DFT results

Formula; System; Functional; Remark; Result
o-Hf₀.₅Zr₀.₅O₂(100) on a-Al₂O₃; "O vacancy (charge 0; at the interface; nearest its centre are Hf at 2.1 Å, Al at 2.2 Å and Zr at 2.2 Å) in a stack"; PBEsol on HSE06 geometries; "atoms' shifts narrowly missed their lab check; one small model of the interface; the alloy is an ordered stand-in"; "defect-induced initial-state Hf 4f core-level shift for one atom 2.1 Å from the defect center -0.23 eV; defect-induced initial-state Al 2p core-level shift for one atom 2.2 Å from the defect center -0.01 eV; defect-induced initial-state Zr 3d core-level shift for one atom 2.2 Å from the defect center -0.34 eV; defect-induced initial-state Al 2p core-level shift for one atom 2.3 Å from the defect center 0.10 eV; defect-induced initial-state O 1s core-level shift for one atom 2.4 Å from the defect center 0.19 eV; defect-induced initial-state O 1s core-level shift for one atom 2.5 Å from the defect center 0.15 eV"
o-Hf₀.₅Zr₀.₅O₂(100) on a-SiO₂; "O vacancy with added H (charge +1; 0.4 Å into the orthorhombic Hf0.5Zr0.5O2 from the interface; nearest its centre are H at 0.0 Å, Hf at 2.0 Å and Zr at 2.0 Å) in a stack"; PBEsol on HSE06 geometries; "atoms' shifts narrowly missed their lab check; one small model of the interface; the alloy is an ordered stand-in; includes a wider rearrangement of the stack"; "defect-induced initial-state Hf 4f core-level shift for one atom 2.0 Å from the defect center 0.16 eV; defect-induced initial-state Zr 3d core-level shift for one atom 2.0 Å from the defect center 0.38 eV; defect-induced initial-state O 1s core-level shift for one atom 2.4 Å from the defect center 0.33 eV; defect-induced initial-state O 1s binding-energy shift for one atom 2.5 Å from the defect center (lower-valued of 2 site types at that distance) 0.10 eV; average initial-state O 1s BE shift due to the defect for the 2 atoms in the higher-valued of 2 groups 2.5 Å from its center 0.33 eV; defect-induced initial-state Si 2p core-level shift for one atom 2.7 Å from the defect center 0.45 eV"
m-HfO₂(010) sandwiched by W(110) electrodes; "Si on Hf's site (2.8 Å into the monoclinic HfO2(010) from the electrode's outer plane; nearest its centre are Si at 0.0 Å, O at 1.7 Å and O at 1.8 Å) in a stack"; PBEsol on r²SCAN geometries; "atoms' shifts narrowly missed their lab check; one small model of the interface; includes a wider rearrangement of the stack; atoms move off their sites"; "defect-induced initial-state Hf 4f core-level shift for one atom 3.6 Å from the defect center 0.39 eV; defect-induced initial-state O 1s core-level shift for one atom 3.7 Å from the defect center 0.09 eV; defect-induced initial-state Hf 4f core-level shift for one atom 3.7 Å from the defect center 0.10 eV"
(001)-oriented monoclinic HfO₂ on amorphous SiO₂; "O vacancy with 2 Al in place of 2 Hf beside it (charge -2; 1.3 Å into the monoclinic HfO2 from the interface; nearest its centre are Al at 1.2 Å, Al at 1.6 Å and O at 2.4 Å) in a stack"; PBEsol on HSE06 geometries; "atoms' shifts narrowly missed their lab check; one small model of the interface; includes a wider rearrangement of the stack"; "defect-induced initial-state Hf 4f core-level shift for one atom 3.4 Å from the defect center -0.50 eV; defect-induced initial-state O 1s core-level shift for one atom 3.6 Å from the defect center -0.22 eV; defect-induced initial-state O 1s core-level shift for one atom 3.7 Å from the defect center -0.56 eV; defect-induced initial-state Si 2p core-level shift for one atom 3.8 Å from the defect center -0.87 eV; defect-induced initial-state Si 2p core-level shift for one atom 3.9 Å from the defect center -0.62 eV; defect-induced initial-state O 1s core-level shift for one atom 4.4 Å from the defect center -0.75 eV"
monolayer MoS₂ capped with amorphous HfO₂; "O vacancy with added F (charge +1; 1.0 Å into the amorphous HfO2 from the interface; nearest its centre are F at 0.0 Å, Hf at 2.1 Å and Hf at 2.2 Å) in a stack"; PBEsol on HSE06+D3(BJ) geometries; "atoms' shifts narrowly missed their lab check; one small model of the interface"; "defect-induced initial-state Hf 4f core-level shift for one atom 2.1 Å from the defect center 0.67 eV; defect-induced initial-state Hf 4f core-level shift for one atom 2.2 Å from the defect center 0.60 eV; defect-induced initial-state O 1s core-level shift for one atom 2.6 Å from the defect center 0.35 eV; defect-induced initial-state O 1s core-level shift for one atom 2.7 Å from the defect center 0.36 eV; defect-induced initial-state O 1s core-level shift for one atom 2.9 Å from the defect center 0.35 eV; defect-induced initial-state S 2p core-level shift for one atom 2.9 Å from the defect center 0.11 eV"